We ran RPBE at r2SCAN's lattice on the Hf_{Zr}–H_{i} pair in monoclinic ZrO2 (charge state -1, C1 symmetry) and found that its average distance between the defect H atom and 2 neighboring Zr atoms is 2.007 angstrom.